According to ωB97M(2) with measured sublimation enthalpies, the reaction MoOF4(g) + 2/9 (CH3)3CNH2(g) → Mo(s) + 7/9 CF2O(g) + 1/9 CO2(g) + 1/9 N2(g) + 22/9 HF(g) (remark: the same calculation in ωB97M-V missed its lab check) has an enthalpy of reaction at 298 K of 2.00 eV. At the ωB97M(2) with measured sublimation enthalpies level, the reaction Ru(cymene)(chd)(g) + (CH3)3CNH2(g) → Ru(s) + C6H6(g) + 13/2 C2H4(g) + HCN(g) (chd: 1,3-cyclohexadiene, cymene: p-cymene) (remark: the same calculation in ωB97M-V missed its lab check) shows an enthalpy of reaction at 298 K of 6.44 eV.